Li4Ba3Sb4 (Immm) was studied in r²SCAN, where its volume per atom equals 29.1 Å^3/atom.